Simulation summary

## Zr-Rh-Au compound ZrRhAu in P6₃/mmc
DFT (r2SCAN) results
Drude plasma energy ħΩ_p: 3.98 eV
RMS Fermi velocity: 4.01 ×10⁵ m/s
interconnect figure of merit ρλ: 14.0 ×10⁻¹⁶ Ω m²
minimum plasma frequency: 3.87 eV
ω_p,max: 4.19 eV
resistivity–mean free path product along the best axis: 11.5 ×10⁻¹⁶ Ω m²

## Hf-Ni-Ga compound HfNiGa in P6̄2m
DFT (r2SCAN) results
Drude plasma energy ħΩ_p: 3.04 eV
RMS Fermi velocity: 4.70 ×10⁵ m/s
interconnect figure of merit ρλ: 25.3 ×10⁻¹⁶ Ω m²
minimum plasma frequency: 0.78 eV
ω_p,max: 5.15 eV
resistivity–mean free path product along the best axis: 8.85 ×10⁻¹⁶ Ω m²

## Lu-Ni-Ga compound Lu₆Ni₂Ga in Immm
DFT (r2SCAN) results
Drude plasma energy ħΩ_p: 1.83 eV
RMS Fermi velocity: 2.02 ×10⁵ m/s
interconnect figure of merit ρλ: 33.1 ×10⁻¹⁶ Ω m²
minimum plasma frequency: 1.46 eV
ω_p,max: 2.19 eV
resistivity–mean free path product along the best axis: 24.7 ×10⁻¹⁶ Ω m²

## Sr3Rh2Sn4 in C2/m
DFT (r2SCAN) results
Drude plasma energy ħΩ_p: 2.80 eV
RMS Fermi velocity: 3.79 ×10⁵ m/s
interconnect figure of merit ρλ: 26.0 ×10⁻¹⁶ Ω m²
minimum plasma frequency: 2.10 eV
ω_p,max: 3.34 eV
resistivity–mean free path product along the best axis: 21.1 ×10⁻¹⁶ Ω m²

## Ti₂Ni₃Si (titanium nickel silicide) in P6₃/mmc
DFT (r2SCAN) results
Drude plasma energy ħΩ_p: 3.26 eV
RMS Fermi velocity: 2.38 ×10⁵ m/s
interconnect figure of merit ρλ: 12.5 ×10⁻¹⁶ Ω m²
minimum plasma frequency: 2.73 eV
ω_p,max: 4.11 eV
resistivity–mean free path product along the best axis: 8.91 ×10⁻¹⁶ Ω m²

## Sc-Zr-Ir compound ScZr₂Ir₃ in P3̄m1
DFT (r2SCAN) results
Drude plasma energy ħΩ_p: 6.17 eV
RMS Fermi velocity: 5.62 ×10⁵ m/s
interconnect figure of merit ρλ: 7.67 ×10⁻¹⁶ Ω m²
minimum plasma frequency: 6.16 eV
ω_p,max: 6.17 eV
resistivity–mean free path product along the best axis: 7.63 ×10⁻¹⁶ Ω m²

## Sc-Mg-Cu compound ScMg₅Cu₆ in Cmmm
DFT (r2SCAN) results
Drude plasma energy ħΩ_p: 5.30 eV
RMS Fermi velocity: 6.87 ×10⁵ m/s
interconnect figure of merit ρλ: 12.7 ×10⁻¹⁶ Ω m²
minimum plasma frequency: 4.60 eV
ω_p,max: 5.76 eV
resistivity–mean free path product along the best axis: 11.3 ×10⁻¹⁶ Ω m²

## Zn-Ga-Al compound Zn₅Ga₂Al₁₂ in Immm
DFT (r2SCAN) results
Drude plasma energy ħΩ_p: 8.71 eV
RMS Fermi velocity: 11.6 ×10⁵ m/s
interconnect figure of merit ρλ: 7.99 ×10⁻¹⁶ Ω m²
minimum plasma frequency: 8.35 eV
ω_p,max: 9.20 eV
resistivity–mean free path product along the best axis: 7.36 ×10⁻¹⁶ Ω m²

## Ni-Pt-Cu-In compound NiPtCuIn in F4̄3m
DFT (r2SCAN) results
Drude plasma energy ħΩ_p: 6.93 eV
RMS Fermi velocity: 7.64 ×10⁵ m/s
interconnect figure of merit ρλ: 7.83 ×10⁻¹⁶ Ω m²

## Cu-Au-Zn compound CuAu₂Zn₈ in C2/m
DFT (r2SCAN) results
Drude plasma energy ħΩ_p: 7.44 eV
RMS Fermi velocity: 11.1 ×10⁵ m/s
interconnect figure of merit ρλ: 10.5 ×10⁻¹⁶ Ω m²
minimum plasma frequency: 6.46 eV
ω_p,max: 8.38 eV
resistivity–mean free path product along the best axis: 8.81 ×10⁻¹⁶ Ω m²

## La₄BiNSe₂ in Cmcm
r2SCAN+rVV10 results
Drude plasma energy ħΩ_p: 2.05 eV
RMS Fermi velocity: 2.91 ×10⁵ m/s
interconnect figure of merit ρλ: 35.7 ×10⁻¹⁶ Ω m²
minimum plasma frequency: 1.35 eV
ω_p,max: 2.33 eV
resistivity–mean free path product along the best axis: 27.8 ×10⁻¹⁶ Ω m²

## Mg-Pd-Bi compound Mg₅Pd₆Bi in Cmmm
DFT (r2SCAN) results
Drude plasma energy ħΩ_p: 5.06 eV
RMS Fermi velocity: 6.75 ×10⁵ m/s
interconnect figure of merit ρλ: 13.7 ×10⁻¹⁶ Ω m²
minimum plasma frequency: 5.01 eV
ω_p,max: 5.15 eV
resistivity–mean free path product along the best axis: 13.0 ×10⁻¹⁶ Ω m²

## LaNi2Ge in R-3m
DFT (r2SCAN) results
Drude plasma energy ħΩ_p: 4.82 eV
RMS Fermi velocity: 5.25 ×10⁵ m/s
interconnect figure of merit ρλ: 12.2 ×10⁻¹⁶ Ω m²
minimum plasma frequency: 3.07 eV
ω_p,max: 5.49 eV
resistivity–mean free path product along the best axis: 9.45 ×10⁻¹⁶ Ω m²

## Sc-V-Fe compound Sc₃VFe₈ in R3m
DFT (r2SCAN) results
Drude plasma energy ħΩ_p: 3.31 eV
RMS Fermi velocity: 3.43 ×10⁵ m/s
interconnect figure of merit ρλ: 18.8 ×10⁻¹⁶ Ω m²
minimum plasma frequency: 3.29 eV
ω_p,max: 3.32 eV
resistivity–mean free path product along the best axis: 18.5 ×10⁻¹⁶ Ω m²

## Ta4Co2C in Fd-3m
DFT (r2SCAN) results
Drude plasma energy ħΩ_p: 1.98 eV
RMS Fermi velocity: 1.88 ×10⁵ m/s
interconnect figure of merit ρλ: 27.9 ×10⁻¹⁶ Ω m²
spin polarization P of the electric current: 33 %

## Nb3NiB7 in Cmcm
DFT (r2SCAN) results
Drude plasma energy ħΩ_p: 3.81 eV
RMS Fermi velocity: 3.90 ×10⁵ m/s
interconnect figure of merit ρλ: 13.8 ×10⁻¹⁶ Ω m²
minimum plasma frequency: 3.59 eV
ω_p,max: 3.94 eV
resistivity–mean free path product along the best axis: 13.1 ×10⁻¹⁶ Ω m²

## Ca-Rh-Zn compound CaRh₂Zn₉ in I4₁/amd
DFT (r2SCAN) results
Drude plasma energy ħΩ_p: 3.67 eV
RMS Fermi velocity: 4.37 ×10⁵ m/s
interconnect figure of merit ρλ: 17.8 ×10⁻¹⁶ Ω m²
minimum plasma frequency: 3.56 eV
ω_p,max: 3.89 eV
resistivity–mean free path product along the best axis: 16.6 ×10⁻¹⁶ Ω m²

## La₂YInC (lanthanum yttrium indium carbide) in P4/mmm
DFT (r2SCAN) results
Drude plasma energy ħΩ_p: 1.35 eV
RMS Fermi velocity: 2.34 ×10⁵ m/s
interconnect figure of merit ρλ: 72.1 ×10⁻¹⁶ Ω m²
minimum plasma frequency: 1.27 eV
ω_p,max: 1.39 eV
resistivity–mean free path product along the best axis: 70.9 ×10⁻¹⁶ Ω m²

## Sr-Mg-Pt compound SrMg₉Pt₂ in I4₁/amd
DFT (r2SCAN) results
Drude plasma energy ħΩ_p: 3.34 eV
RMS Fermi velocity: 3.97 ×10⁵ m/s
interconnect figure of merit ρλ: 19.1 ×10⁻¹⁶ Ω m²
minimum plasma frequency: 3.08 eV
ω_p,max: 3.47 eV
resistivity–mean free path product along the best axis: 17.8 ×10⁻¹⁶ Ω m²

## Tb₂Fe₁₂P₇ (terbium iron phosphide) in Pm
DFT (r2SCAN) results
Drude plasma energy ħΩ_p: 1.24 eV
RMS Fermi velocity: 1.29 ×10⁵ m/s
interconnect figure of merit ρλ: 45.7 ×10⁻¹⁶ Ω m²
minimum plasma frequency: 1.02 eV
ω_p,max: 1.40 eV
resistivity–mean free path product along the best axis: 37.2 ×10⁻¹⁶ Ω m²

## La2Rh3AlSi4 in P-4m2
DFT (r2SCAN) results
Drude plasma energy ħΩ_p: 4.14 eV
RMS Fermi velocity: 4.89 ×10⁵ m/s
interconnect figure of merit ρλ: 14.7 ×10⁻¹⁶ Ω m²
minimum plasma frequency: 2.46 eV
ω_p,max: 4.77 eV
resistivity–mean free path product along the best axis: 11.5 ×10⁻¹⁶ Ω m²

## LaRuPd2Ga4 in R-3m
DFT (r2SCAN) results
Drude plasma energy ħΩ_p: 4.25 eV
RMS Fermi velocity: 5.43 ×10⁵ m/s
interconnect figure of merit ρλ: 15.9 ×10⁻¹⁶ Ω m²
minimum plasma frequency: 2.33 eV
ω_p,max: 4.93 eV
resistivity–mean free path product along the best axis: 11.9 ×10⁻¹⁶ Ω m²

## Sr₄Nb₃O₁₀ (strontium niobium oxide) in I4/mmm
DFT (r2SCAN) results
Drude plasma energy ħΩ_p: 3.56 eV
RMS Fermi velocity: 5.24 ×10⁵ m/s
interconnect figure of merit ρλ: 21.7 ×10⁻¹⁶ Ω m²
minimum plasma frequency: 1.42 eV
ω_p,max: 4.24 eV
resistivity–mean free path product along the best axis: 16.2 ×10⁻¹⁶ Ω m²

## Ag6Au5In in Immm
DFT (r2SCAN) results
Drude plasma energy ħΩ_p: 7.70 eV
RMS Fermi velocity: 12.4 ×10⁵ m/s
interconnect figure of merit ρλ: 10.5 ×10⁻¹⁶ Ω m²
minimum plasma frequency: 6.96 eV
ω_p,max: 8.09 eV
resistivity–mean free path product along the best axis: 9.71 ×10⁻¹⁶ Ω m²

## ZrIr4Zn2Ga in P4/mmm
DFT (r2SCAN) results
Drude plasma energy ħΩ_p: 4.90 eV
RMS Fermi velocity: 8.68 ×10⁵ m/s
interconnect figure of merit ρλ: 18.1 ×10⁻¹⁶ Ω m²
minimum plasma frequency: 4.71 eV
ω_p,max: 5.27 eV
resistivity–mean free path product along the best axis: 15.6 ×10⁻¹⁶ Ω m²

## Fr₂TlF₄ (francium thallium fluoride) in I4/mmm
DFT (r2SCAN) results
Drude plasma energy ħΩ_p: 2.16 eV
RMS Fermi velocity: 5.19 ×10⁵ m/s
interconnect figure of merit ρλ: 55.5 ×10⁻¹⁶ Ω m²
minimum plasma frequency: 0.32 eV
ω_p,max: 2.64 eV
resistivity–mean free path product along the best axis: 37.2 ×10⁻¹⁶ Ω m²

## CsMnZrSe₃ (cesium manganese zirconium selenide) in Cmcm
r2SCAN+rVV10 results
Drude plasma energy ħΩ_p: 1.98 eV
RMS Fermi velocity: 3.84 ×10⁵ m/s
interconnect figure of merit ρλ: 51.9 ×10⁻¹⁶ Ω m²
minimum plasma frequency: 0.10 eV
ω_p,max: 2.80 eV
resistivity–mean free path product along the best axis: 28.1 ×10⁻¹⁶ Ω m²

## TlCu6S4 in I4/mmm
DFT (r2SCAN) results
Drude plasma energy ħΩ_p: 1.86 eV
RMS Fermi velocity: 2.37 ×10⁵ m/s
interconnect figure of merit ρλ: 36.1 ×10⁻¹⁶ Ω m²
minimum plasma frequency: 0.88 eV
ω_p,max: 2.19 eV
resistivity–mean free path product along the best axis: 26.3 ×10⁻¹⁶ Ω m²

## Y-Hf-Ir compound Y₅HfIr₆ in Cmmm
DFT (r2SCAN) results
Drude plasma energy ħΩ_p: 4.47 eV
RMS Fermi velocity: 6.34 ×10⁵ m/s
interconnect figure of merit ρλ: 17.5 ×10⁻¹⁶ Ω m²
minimum plasma frequency: 3.24 eV
ω_p,max: 6.23 eV
resistivity–mean free path product along the best axis: 10.3 ×10⁻¹⁶ Ω m²

## La₂YTe₄ (lanthanum yttrium telluride) in I4̄2d
r2SCAN+rVV10 results
Drude plasma energy ħΩ_p: 2.14 eV
RMS Fermi velocity: 2.57 ×10⁵ m/s
interconnect figure of merit ρλ: 28.7 ×10⁻¹⁶ Ω m²
minimum plasma frequency: 2.06 eV
ω_p,max: 2.18 eV
resistivity–mean free path product along the best axis: 28.0 ×10⁻¹⁶ Ω m²

## Pd-Ag compound Pd₃Ag in Pmm2
DFT (r2SCAN) results
Drude plasma energy ħΩ_p: 4.90 eV
RMS Fermi velocity: 3.38 ×10⁵ m/s
interconnect figure of merit ρλ: 8.47 ×10⁻¹⁶ Ω m²
minimum plasma frequency: 3.50 eV
ω_p,max: 6.07 eV
resistivity–mean free path product along the best axis: 5.58 ×10⁻¹⁶ Ω m²

## Ag-Zn-Ga compound Ag₃Zn₁₂Ga in P4/mmm
DFT (r2SCAN) results
Drude plasma energy ħΩ_p: 8.54 eV
RMS Fermi velocity: 12.1 ×10⁵ m/s
interconnect figure of merit ρλ: 8.76 ×10⁻¹⁶ Ω m²
minimum plasma frequency: 7.88 eV
ω_p,max: 8.85 eV
resistivity–mean free path product along the best axis: 8.04 ×10⁻¹⁶ Ω m²